Computed values

| Formula | Symmetry | System | Theory | Result |
|---|---|---|---|---|
| Ti3PtB4 | Pmmm, #47 | - | DFT (PBE) | shear modulus of elasticity 177 GPa; Young's modulus of elasticity 424 GPa |
| LaPtAu | Ima2, #46 | - | r2SCAN+rVV10 | shear modulus of elasticity 18.3 GPa; Young's modulus of elasticity 51.8 GPa |
| Li2PtO2 | Immm, #71 | NSP calculation | r2SCAN meta-GGA | shear modulus of elasticity 48 GPa; Young's modulus of elasticity 124 GPa |
| NaOH | I4/m | - | DFT (PBE) | shear modulus of elasticity 5 GPa |
| TaVMn2 | Fm-3m, #225 | - | r2SCAN meta-GGA | shear modulus of elasticity 121.2 GPa; Young's modulus of elasticity 313 GPa |
| CaCu2Si2 | I4/mmm | no spin | r2SCAN meta-GGA | shear modulus of elasticity 61 GPa; Young's modulus of elasticity 152 GPa |
| YNi5 | P6/mmm, #191 | - | DFT (PBE) | shear modulus of elasticity 73 GPa; Young's modulus of elasticity 188 GPa |
| V3Cr3BP2 | P-62m, #189 | - | r2SCAN meta-GGA | shear modulus of elasticity 146.8 GPa; Young's modulus of elasticity 362 GPa |